First-principles data

cubic In$_2$O$_3$, indium monovacancy, charge +2, spin 3/2, on the In site with 6 O at a mean 2.19 Å, about C2 symmetry, nucleus: O with 3 In at 2.17 to 2.27 Å, with the most spin, mean of 2 alike / HSE06 (remark: a lower, rearranged state exists; the state is in doubt; the ground state is unsure) / a$_{iso}$(¹⁷O): -16.0 MHz / axial component of the ¹⁷O hyperfine tensor, (A∥ − A$_{iso}$)/2: -43.7 MHz / C$_Q$(¹⁷O): -14.6 MHz / EFG asymmetry (V$_{xx}$ − V$_{yy}$)/V$_{zz}$: 0.18 / ∫(ρ↑ − ρ↓) dV over the atom's Voronoi cell: 0.913 electrons / PAW-sphere s spin population of the atom: 0.013 electrons
amorphous InGaZnO_x (In/Ga/Zn molar ratio 1/2/1), O atom (neighbours Ga at 1.83 Å (which has 4 O), Zn at 1.95 Å (4 O), In at 2.21 Å (6 O), Zn at 2.26 Å (4 O); 2.95 Å from the defect) at an O vacancy (charge 0; the missing O was bonded to 1 In, 1 Ga and 1 Zn; nearest metals Ga at 1.6 Å, Zn at 1.8 Å, In at 2.0 Å, Zn at 3.4 Å and Ga at 3.5 Å) / r2SCAN with half a core hole (remark: such values missed their lab check; a learned potential made the glass) / O K-edge onset energy relative to that of the same atom in the defect-free cell: -0.16 eV / O K-edge NEXAFS centroid shift referenced to the same atom without the defect: -0.07 eV
gaseous hexacarbonylmolybdenum (Mo(CO)6), C atom (bonded to O and Mo; one of 6 alike), isolated molecule / HSE06 ΔSCF on r2SCAN+rVV10 geometries (remark: its lab check passed, but lacked some of these elements) / C 1s CEBE (vs. vacuum, calibrated to one measured line): 293.77 eV / C 1s BE shift from C with 4 bonded H neighbors in CH$_4$ vapor: 2.93 eV
Si–Ge bond cleavage in SiH(GeH$_3$)$_2$-GeH$_3$ (a cluster model of SiGe) by HF in aqueous solution, plus 3 explicit H2O, etchant conc. 1 M, proceeding associatively / ωB97M-V/C-PCM//B3LYP-D4 (remark: this method missed its lab check; ωB97M-V's barriers for Ge and SiGe are far above those from measured etch rates) / free energy of activation ΔG$_{act}$ (25 °C, max. rise from reactants or any prior minimum): 124.8 kJ/mol / log₁₀(k$_{TST}$/s⁻¹) per bond (25 °C, [etchant] = 1 M): -9.1